{"compound": "SnGeTeS glass (atomic ratio Sn:Ge:Te:S = 15:21:53:11)", "method": "r2SCAN with HSE06's shift", "remark": "a learned potential made the glass; this method failed a lab check: Tauc gap, between like materials", "calculated optical gap E_opt from Tauc extrapolation [eV]": 0.418}
{"compound": "Si–Al–La–O–N glass (25.6 at.% Si, 7.5 at.% Al, 4.5 at.% La, 48.7 at.% O and 13.7 at.% N)", "method": "HSE06", "remark": "a learned potential made the glass", "calculated Eg (with band tails) [eV]": 4.52}
{"compound": "amorphous Ge48As11Te27Se14", "method": "r2SCAN with HSE06's shift", "remark": "a learned potential made the glass", "n(1550 nm)": 4.597}
{"compound": "Al27.3Hf10.6O62.1 glass", "method": "r2SCAN with HSE06's shift", "remark": "a learned potential made the glass", "calculated optical gap E_opt from Tauc extrapolation [eV]": 5.77, "n(633 nm)": 1.823}
{"compound": "Zr10.5Ta9.8Ti9.8Ge1.6O68.3 glass", "method": "r2SCAN+rVV10", "remark": "a learned potential made the glass", "volumetric mass density [g/cm³]": 5.826, "E-modulus [GPa]": 113, "avg. CN of cations": 5.87, "average bond length [angstrom]": 2.016, "energy of formation [eV/atom]": -3.25}
{"compound": "Zn21.2Sn9.1W7.6O62.1 glass", "method": "r2SCAN", "remark": "a learned potential made the glass", "εs": 12.9}
{"compound": "In26.4Si5.1W4.7O63.8 glass", "method": "r2SCAN with HSE06's shift", "remark": "a learned potential made the glass", "calculated optical gap E_opt from Tauc extrapolation [eV]": 3.37, "n(633 nm)": 2.020}
{"compound": "Al28.3Si6Ca5.6O60.1 glass", "method": "r2SCAN with HSE06's shift", "remark": "a learned potential made the glass", "calculated optical gap E_opt from Tauc extrapolation [eV]": 5.83, "n(633 nm)": 1.646}
{"compound": "Hf17.7Ta10.1Ti3.8O68.4 glass", "method": "r2SCAN with HSE06's shift", "remark": "a learned potential made the glass", "calculated optical gap E_opt from Tauc extrapolation [eV]": 4.46, "n(633 nm)": 2.131}
{"compound": "amorphous Si50Zn39Ti11 oxide", "method": "r2SCAN+rVV10", "remark": "a learned potential made the glass", "volumetric mass density [g/cm³]": 3.437, "E-modulus [GPa]": 76.6, "avg. CN of cations": 4.15, "average bond length [angstrom]": 1.795, "energy of formation [eV/atom]": -2.58}
{"compound": "amorphous Ge78Si22 oxide", "method": "r2SCAN+rVV10", "remark": "a learned potential made the glass", "volumetric mass density [g/cm³]": 3.460, "E-modulus [GPa]": 50.6, "avg. CN of cations": 4.05, "average bond length [angstrom]": 1.724, "energy of formation [eV/atom]": -1.98}
{"compound": "amorphous Si68Al26Ti6 oxynitride with 9% N", "method": "a learned potential", "volumetric mass density [g/cm³]": 2.441, "atomic number density [atoms/nm³]": 71.56, "cation coordination number (average)": 4.075}
{"compound": "Hf20.9Sr8.3Si6.9O63.9 glass", "method": "r2SCAN with HSE06's shift", "remark": "a learned potential made the glass", "calculated optical gap E_opt from Tauc extrapolation [eV]": 5.65, "n(633 nm)": 1.890}
{"compound": "Si20.2Ba8.3Ge7.6O63.9 glass", "method": "r2SCAN with HSE06's shift", "remark": "a learned potential made the glass", "calculated optical gap E_opt from Tauc extrapolation [eV]": 5.64, "n(633 nm)": 1.624}
{"compound": "SiC:H glass (12 at.% Si, 71 at.% C and 17 at.% H, ρ = 2.137 g/cm³)", "method": "r2SCAN+rVV10", "remark": "a learned potential made the glass", "E-modulus [GPa]": 170, "⟨CN⟩": 3.32, "average bond length [angstrom]": 1.609, "energy of formation [eV/atom]": 0.372, "pressure (p) [GPa]": 1.3}
{"compound": "La16.5Zr9.8Al9Hf2.3O62.4 glass", "method": "r2SCAN+rVV10", "remark": "a learned potential made the glass", "volumetric mass density [g/cm³]": 5.593, "E-modulus [GPa]": 100, "avg. CN of cations": 6.05, "average bond length [angstrom]": 2.254, "energy of formation [eV/atom]": -3.62}
{"compound": "Hf19Si8.5Al3.9Mg3.9O64.7 glass", "method": "r2SCAN with HSE06's shift", "remark": "a learned potential made the glass", "calculated optical gap E_opt from Tauc extrapolation [eV]": 5.87, "n(633 nm)": 1.872}
{"compound": "amorphous Ge17Se50Te33", "method": "r2SCAN+rVV10", "remark": "a learned potential made the glass", "volumetric mass density [g/cm³]": 4.792, "E-modulus [GPa]": 17.0, "⟨CN⟩": 2.41, "average bond length [angstrom]": 2.509, "energy of formation [eV/atom]": -0.0512}
{"compound": "amorphous Si50Na29B21 oxide", "method": "r2SCAN with HSE06's shift", "remark": "a learned potential made the glass", "calculated optical gap E_opt from Tauc extrapolation [eV]": 6.21, "n(633 nm)": 1.471}
{"compound": "amorphous P2O5-doped SiO2 (17 mol% P2O5)", "method": "r2SCAN with HSE06's shift", "remark": "a learned potential made the glass", "calculated optical gap E_opt from Tauc extrapolation [eV]": 7.48, "n(633 nm)": 1.493}
{"compound": "Al12.9Hf11.5Ta9.5O66.1 glass", "method": "r2SCAN+rVV10", "remark": "a learned potential made the glass", "volumetric mass density [g/cm³]": 7.019, "E-modulus [GPa]": 124, "avg. CN of cations": 5.54, "average bond length [angstrom]": 1.975, "energy of formation [eV/atom]": -3.31}
{"compound": "Al18.6Si14.5La4.1O62.9 glass", "method": "a learned potential", "volumetric mass density [g/cm³]": 3.045, "atomic number density [atoms/nm³]": 74.00, "cation coordination number (average)": 4.466}
{"compound": "Ta17.8Al8.1La4.2Si2.3O67.6 glass", "method": "r2SCAN", "remark": "a learned potential made the glass", "εs": 14.2}
{"compound": "Si22.5B8.4Al2.5Ti1.8O64.9 glass", "method": "r2SCAN", "remark": "a learned potential made the glass", "εs": 4.09}
{"compound": "Si–Mg–Y–Al–O–N glass (24.1 at.% Si, 6.6 at.% Mg, 4.3 at.% Y, 3.9 at.% Al, 48.8 at.% O and 12.2 at.% N)", "method": "r2SCAN with HSE06's shift", "remark": "a learned potential made the glass", "calculated optical gap E_opt from Tauc extrapolation [eV]": 5.45, "n(633 nm)": 1.697}
{"compound": "B–Al–O–N glass (24.8 at.% B, 19.5 at.% Al, 34 at.% O and 21.7 at.% N)", "method": "r2SCAN", "remark": "a learned potential made the glass", "εs": 6.82}
{"compound": "Hf–La–O–N glass (34.8 at.% Hf, 3.4 at.% La, 35.8 at.% O and 25.9 at.% N)", "method": "r2SCAN with HSE06's shift", "remark": "a learned potential made the glass", "calculated optical gap E_opt from Tauc extrapolation [eV]": 3.36, "n(633 nm)": 2.416}
{"compound": "Y14Al13.7Hf10.2O62 glass", "method": "r2SCAN with HSE06's shift", "remark": "a learned potential made the glass", "calculated optical gap E_opt from Tauc extrapolation [eV]": 5.75, "n(633 nm)": 1.904}
{"compound": "amorphous Ge50S25Se25", "method": "r2SCAN+rVV10", "remark": "a learned potential made the glass", "volumetric mass density [g/cm³]": 4.226, "E-modulus [GPa]": 33.3, "⟨CN⟩": 2.99, "average bond length [angstrom]": 2.413, "energy of formation [eV/atom]": -0.144}
{"compound": "amorphous Si73B27 oxynitride with 35% N", "method": "r2SCAN+rVV10", "remark": "a learned potential made the glass", "volumetric mass density [g/cm³]": 2.365, "E-modulus [GPa]": 94.2, "avg. CN of cations": 3.68, "average bond length [angstrom]": 1.616, "energy of formation [eV/atom]": -2.10}
{"compound": "AsS glass (atomic ratio As:S = 26:74)", "method": "r2SCAN", "remark": "a learned potential made the glass", "εs": 7.16}
{"compound": "Nb16.2Ti14.4O69.4 glass", "method": "r2SCAN", "remark": "a learned potential made the glass", "εs": 24.9}